We ran r²SCAN+rVV10 on the etch step (*Si)SiHF2 → *SiH + SiF2(g) (SiF2 leaving) on Si(111) with one H on each top Si atom (1.15 nm² cell) and found that its zero-point correction to the activation barrier is -0.08 eV and its zero-point correction to the reaction energy (to the separated products) is -0.09 eV.